DFT results

- interstitial-type O defect near the interface of a monoclinic HfO<sub>2</sub>(001) layer on non-crystalline SiO<sub>2</sub>, 0.3 Å into the monoclinic HfO2 from interface 2, bonded to 2 O at charge +2, bonded to 2 Hf + 1 Si at charge -2: r2SCAN meta-GGA (remark: one site in one model; the same calculation in HSE06 missed its lab check) U_eff = E(q+1) + E(q−1) − 2E(q) at q = -1 -0.28 eV
- interstitial H near the interface of Al2O3 on As-terminated GaAs(001), 2.4 Å into the GaAs from interface 2, the lower As-terminated (001) face of GaAs against Al2O3, bonded to 1 As at charge +1, bonded to 1 Ga at charge -1: TASK (remark: one site in one model; its depth differs with its charge; the same calculation in HSE06 missed its lab check) U_eff = E(q+1) + E(q−1) − 2E(q) at q = 0 -2.24 eV
- Si substituting for C close to the interface between SiO<sub>2</sub> and 4H-SiC(11-20), 2.0 Å inside the 4H-SiC as measured from interface 1, site with 4 bonds to Si: r2SCAN meta-GGA (remark: one site in one model; includes a wider rearrangement of the stack; the same calculation in HSE06 missed its lab check) U_eff = E(q+1) + E(q−1) − 2E(q) at q = +1 0.06 eV, U_eff = E(q+1) + E(q−1) − 2E(q) at q = 0 2.32 eV, U_eff = E(q+1) + E(q−1) − 2E(q) at q = -1 0.32 eV
- vacancy on the Ga site near the interface of SiO<sub>2</sub> on both polar surfaces of Al<sub>0.25</sub>Ga<sub>0.75</sub>N, interface 2: N-polar Al<sub>0.25</sub>Ga<sub>0.75</sub>N(000-1) against SiO<sub>2</sub>, site 3.9 Å into Al<sub>0.25</sub>Ga<sub>0.75</sub>N with 4 N neighbours: r2SCAN meta-GGA (remark: one site in one model; a broken-symmetry spin state; the same calculation in HSE06 missed its lab check) U_eff = E(q+1) + E(q−1) − 2E(q) at q = 0 0.75 eV
- near-interface interstitial H atom in the Al<sub>2</sub>O<sub>3</sub>-on-In<sub>0.5</sub>Ga<sub>0.5</sub>As(110) stack, 8.0 Å into the In0.5Ga0.5As from interface 2, the lower (110) face of In0.5Ga0.5As against Al2O3, bonded to 1 As at charge +1, bonded to 1 Ga at charge -1: TASK (remark: one site in one model; its depth differs with its charge; the same calculation in HSE06 missed its lab check) U_eff = E(q+1) + E(q−1) − 2E(q) at q = 0 -1.19 eV
- O vacancy near the interface of amorphous HfO<sub>2</sub> on monolayer WS<sub>2</sub>, a-HfO<sub>2</sub> side, 3.0 Å from interface 2, site with 4 Hf nearest neighbors: HISS (remark: one site in one model; a nearby site is lower; a lower state of another sort isn't counted; a lower structure may be missing; the same calculation in HSE06 missed its lab check) U_eff = E(q+1) + E(q−1) − 2E(q) at q = +1 0.19 eV
- Ga_Hf near the a-HfO<sub>2</sub>/a-In<sub>3</sub>GaZn<sub>2</sub>O<sub>8</sub> interface, a-HfO<sub>2</sub> side, 2.0 Å from interface 2, site with 7 O nearest neighbors: HISS (remark: one site in one model; involves a charge at which the stack's own anions bond to each other; the same calculation in HSE06 missed its lab check) U_eff = E(q+1) + E(q−1) − 2E(q) at q = 0 -1.03 eV
- carbon interstitial (C_i) in the vicinity of the Al<sub>2</sub>O<sub>3</sub>–4H-SiC(0001) interface, 1.7 Å into the 4H-SiC from interface 2, the C face, (000-1), of 4H-SiC against Al2O3, bonded to 2 C at charge +2, bonded to 2 C + 1 Si at charge -2: r2SCAN meta-GGA (remark: one site in one model; includes a wider rearrangement of the stack; the defect moves or rebonds away from this site; not converged with the cell's size; the same calculation in HSE06 missed its lab check) U_eff = E(q+1) + E(q−1) − 2E(q) at q = +1 -0.95 eV, U_eff = E(q+1) + E(q−1) − 2E(q) at q = 0 1.00 eV, U_eff = E(q+1) + E(q−1) − 2E(q) at q = -1 1.04 eV, U_eff = E(q+1) + E(q−1) − 2E(q) at q = -2 0.53 eV
- V_In near the Al<sub>2</sub>O<sub>3</sub>/In-terminated InP(001) interface, site 1.2 Å inside InP from interface 1, where the upper (001) face of InP, terminated by cations, meets Al<sub>2</sub>O<sub>3</sub>, with 2 O and 2 P nearest neighbours: TASK (remark: one site in one model; the defect moves or rebonds away from this site; the same calculation in HSE06 missed its lab check) U_eff = E(q+1) + E(q−1) − 2E(q) at q = -1 1.02 eV
- Ga vacancy near the pseudomorphic Al<sub>0.5</sub>Ga<sub>0.5</sub>N/GaN(0001) interface, 4.1 Å deep on the Al<sub>0.5</sub>Ga<sub>0.5</sub>N side of interface 1 with Ga-polar (0001) GaN, 4 N neighbours: HISS (remark: one site in one model; the defect moves or rebonds away from this site; a broken-symmetry spin state; the same calculation in HSE06 missed its lab check) U_eff = E(q+1) + E(q−1) − 2E(q) at q = +2 -1.25 eV, U_eff = E(q+1) + E(q−1) − 2E(q) at q = +1 1.28 eV
- Sn_Si point defect near the interface of SiO<sub>2</sub> on Si<sub>3</sub>N<sub>4</sub>, mixed N/O coordination (1 N, 3 O), 1.2 Å inside a-SiO<sub>2</sub> from interface 2: HISS (remark: one site in one model; the same calculation in HSE06 missed its lab check) U_eff = E(q+1) + E(q−1) − 2E(q) at q = -1 0.30 eV
- single Si vacancy in the near-interface region of Si<sub>2</sub>N<sub>2</sub>O on (001)-oriented Si, 2.3 Å from interface 1 into the Si, bonded to 4 Si atoms: r2SCAN meta-GGA (remark: one site in one model; a nearby site is lower; a lower state of another sort isn't counted; includes a wider rearrangement of the stack; not converged with the cell's size; the same calculation in HSE06 missed its lab check) U_eff = E(q+1) + E(q−1) − 2E(q) at q = +1 0.52 eV, U_eff = E(q+1) + E(q−1) − 2E(q) at q = -1 -0.29 eV
- interstitial H near the interface of amorphous Al2O3 on ZnO(11-20), 1.8 Å into the amorphous Al2O3 from interface 1, bonded to 1 O at charge +1, bonded to 1 Al at charge -1: HISS (remark: one site in one model; not converged with the cell's size; the same calculation in HSE06 missed its lab check) U_eff = E(q+1) + E(q−1) − 2E(q) at q = 0 -3.98 eV
- near-interface V_O at Si(001)/SiO<sub>2</sub>, interface model 3, a-SiO<sub>2</sub> side, 4.2 Å from interface 1, site with 2 Si nearest neighbors: TASK (remark: one site in one model; the same calculation in HSE06 missed its lab check) U_eff = E(q+1) + E(q−1) − 2E(q) at q = +1 -1.95 eV
- interstitial O near the interface of amorphous HfO2 on amorphous In2O3, 1.1 Å into the amorphous In2O3 from interface 2, bonded to 2 In + 1 O at charge +2, bonded to 1 Hf + 3 In at charge -2: TASK (remark: one site in one model; includes a wider rearrangement of the stack; the defect moves or rebonds away from this site; not converged with the cell's size; its depth differs with its charge; the same calculation in HSE06 missed its lab check) U_eff = E(q+1) + E(q−1) − 2E(q) at q = +1 -0.37 eV, U_eff = E(q+1) + E(q−1) − 2E(q) at q = 0 0.53 eV
- O interstitial in amorphous Ga<sub>2</sub>O<sub>3</sub>, at the position where it settles into a peroxide moiety at charge 0, one O bridging Ga atoms at 1.95 and 1.97 Å, the other bridging Ga atoms at 1.91 and 2.03 Å: r2SCAN meta-GGA (remark: a learned potential made the glass; not checked against measurements, and a related check on crystals missed; a single hole may be bound too weakly; one site in one model; includes a lasting rearrangement of the glass) effective U of the defect -0.20 eV
- an O vacancy near the interface of amorphous SiO2 on monolayer MoS2, 7.5 Å into the amorphous SiO2 from interface 1, at a site bonded to 2 Si: HISS (remark: one site in one model; includes a wider rearrangement of the stack; not converged with the cell's size; the same calculation in HSE06 missed its lab check) U_eff = E(q+1) + E(q−1) − 2E(q) at q = +1 -2.56 eV
- an interstitial O2 molecule in amorphous In-Ga-Zn oxide (In:Ga:Zn = 1:1:2), at a site beside a void where it rests at charge 0 as a triplet O2 molecule, with O bonded to no metal, and O bonded to no metal: DD-PBE0 (remark: a learned potential made the glass; not checked against measurements, and a related check on crystals missed; one site in one model; includes a lasting rearrangement of the glass) effective U of the defect 0.09 eV
- oxygen interstitial near the heterointerface of an amorphous HfO<sub>2</sub> film on amorphous InGaZnO<sub>4</sub>, 0.8 Å into the amorphous InGaZnO4 from interface 2, bonded to 1 Hf + 1 In + 1 O at charge +1, bonded to 1 Ga + 2 Hf at charge -2: HISS (remark: one site in one model; includes a wider rearrangement of the stack; the defect moves or rebonds away from this site; not converged with the cell's size; its depth differs with its charge; the same calculation in HSE06 missed its lab check) U_eff = E(q+1) + E(q−1) − 2E(q) at q = -1 -1.89 eV
- O vacancy near the interfaces of Hf<sub>0.5</sub>Zr<sub>0.5</sub>O<sub>2</sub> over SiO<sub>2</sub> on Si(001), 4.6 Å into the amorphous Hf0.5Zr0.5O2 from interface 2, the first interface of SiO2 with Hf0.5Zr0.5O2, at a site bonded to 2 Hf + 1 Zr: r2SCAN meta-GGA (remark: one site in one model; a nearby site is lower; a lower state of another sort isn't counted; not converged with the cell's size; a lower structure may be missing; the same calculation in HSE06 missed its lab check) U_eff = E(q+1) + E(q−1) − 2E(q) at q = +1 0.01 eV
- N_O near the a-HfO<sub>2</sub>/a-InGa<sub>3</sub>Zn<sub>2</sub>O<sub>8</sub> interface, mixed Ga/Hf coordination (2 Ga, 1 Hf), 1.5 Å inside a-InGa<sub>3</sub>Zn<sub>2</sub>O<sub>8</sub> from interface 1: HISS (remark: one site in one model; a nearby site is lower; a lower state of another sort isn't counted; includes a wider rearrangement of the stack; not converged with the cell's size; an unsure charge correction; the same calculation in HSE06 missed its lab check) U_eff = E(q+1) + E(q−1) − 2E(q) at q = +2 0.47 eV
- hydrogen interstitial near the heterointerface of an amorphous La<sub>2</sub>O<sub>3</sub> film on amorphous SiO<sub>2</sub>, at a depth of 5.5 Å in amorphous La<sub>2</sub>O<sub>3</sub> from interface 1, bonded to 1 La + 1 O for q = +2 and to 4 La for q = -1: TASK (remark: one site in one model; includes a wider rearrangement of the stack; the H stays a proton, with its electrons on the stack's own atoms; not converged with the cell's size; its depth differs with its charge; the same calculation in HSE06 missed its lab check) U_eff = E(q+1) + E(q−1) − 2E(q) at q = +1 4.15 eV, U_eff = E(q+1) + E(q−1) − 2E(q) at q = 0 -2.66 eV
- As vacancy near the heterointerface of Al<sub>0.25</sub>Ga<sub>0.75</sub>As grown pseudomorphically on GaAs(001), 0.7-Å depth into GaAs relative to interface 1, bonded to 4 Ga atoms: r2SCAN meta-GGA (remark: one site in one model; the same calculation in HSE06 missed its lab check) U_eff = E(q+1) + E(q−1) − 2E(q) at q = +2 -0.24 eV, U_eff = E(q+1) + E(q−1) − 2E(q) at q = +1 0.89 eV, U_eff = E(q+1) + E(q−1) − 2E(q) at q = 0 -0.08 eV
- O interstitial in amorphous In<sub>2</sub>O<sub>3</sub>, at a site where it rests at charge 0 as a peroxide ion, with O bonded to In at 2.20 Å, In at 2.49 Å, In at 2.58 Å, In at 2.65 Å, and O bonded to In at 2.21 Å, In at 2.27 Å, In at 2.31 Å: DD-PBE0 (remark: a learned potential made the glass; not checked against measurements, and a related check on crystals missed; a single hole may be bound too weakly; one site in one model; a lower form of another sort isn't counted) effective U of the defect -1.26 eV
- interstitial hydrogen near the interface between Al<sub>2</sub>O<sub>3</sub> and Si(001), amorphous Al<sub>2</sub>O<sub>3</sub> against the lower Si(001) face, interface 2, 1.0 Å into the Al<sub>2</sub>O<sub>3</sub>, with 1 O bond(s) at charge +1 and 1 Si bond(s) at charge -1: TASK (remark: one site in one model; its rebonding leaves an atom further out short of a bond; its depth differs with its charge; the same calculation in HSE06 missed its lab check) U_eff = E(q+1) + E(q−1) − 2E(q) at q = 0 -1.91 eV
- a Mo vacancy near the interface of amorphous HfO2 on monolayer MoS2, 3.1 Å into the monolayer MoS2 from interface 2, at a site bonded to 6 S: r2SCAN+rVV10 (remark: one site in one model; the carrier is trapped on other atoms nearby; not converged with the cell's size; the same calculation in HSE06 missed its lab check) U_eff = E(q+1) + E(q−1) − 2E(q) at q = 0 -0.09 eV, U_eff = E(q+1) + E(q−1) − 2E(q) at q = -1 0.48 eV, U_eff = E(q+1) + E(q−1) − 2E(q) at q = -2 0.45 eV, U_eff = E(q+1) + E(q−1) − 2E(q) at q = -3 0.48 eV
- N occupying the oxygen site in amorphous 5:1:6 In-Ga-Zn oxide, threefold O site in the pristine host, with Ga at 1.82 Å, Zn at 1.85 Å and In at 2.06 Å: r2SCAN meta-GGA (remark: a learned potential made the glass; not checked against measurements, and a related check on crystals missed; a single hole may be bound too weakly; one site in one model) effective U of the defect 0.10 eV
- Ga on Si's site near the interface of Si3N4 on the polar faces of Al0.25Ga0.75N, 2.8 Å into the amorphous Si3N4 from interface 2, the N face, (000-1), of Al0.25Ga0.75N against Si3N4, at a site bonded to 4 N: HSE06 hybrid DFT (remark: one site in one model; involves a charge at which the stack's own anions bond to each other; not converged with the cell's size; this method missed its lab check) U_eff = E(q+1) + E(q−1) − 2E(q) at q = 0 -0.70 eV
- an O vacancy near the interface of amorphous Al2O3 on monolayer MoS2, 2.6 Å into the amorphous Al2O3 from interface 2, at a site bonded to 3 Al: r2SCAN+rVV10 (remark: one site in one model; a nearby site is lower; a lower state of another sort isn't counted; not converged with the cell's size; a lower structure may be missing; the same calculation in HSE06 missed its lab check) U_eff = E(q+1) + E(q−1) − 2E(q) at q = +1 0.44 eV
- interstitial H near the interface of GeO2 on Ge(110), 7.7 Å into the Ge from interface 1, bonded to 2 Ge at charge +1, bonded to 1 Ge at charge -1: HISS (remark: one site in one model; its depth differs with its charge; the same calculation in HSE06 missed its lab check) U_eff = E(q+1) + E(q−1) − 2E(q) at q = 0 -0.56 eV
- self-trapped holes (a peroxide at charge +2) in amorphous Ga-Zn oxide (Ga:Zn = 1:2), on atoms within a few Å of an O site at the top of the valence band, originally bonded to Zn at 1.94 Å, Zn at 1.95 Å, Zn at 1.99 Å, Zn at 2.04 Å: HISS (remark: a learned potential made the glass; not checked against measurements, and a related check on crystals missed; a single hole may be bound too weakly; one site in one model) effective U of the defect -0.71 eV
- an O vacancy near the interface of Al2O3 on In-terminated InAs(001), 1.1 Å into the amorphous Al2O3 from interface 2, the lower cation-terminated (001) face of InAs against Al2O3, at a site bonded to 2 Al + 1 In: HISS (remark: one site in one model; not converged with the cell's size; a lower structure may be missing; the same calculation in HSE06 missed its lab check) U_eff = E(q+1) + E(q−1) − 2E(q) at q = +1 -0.61 eV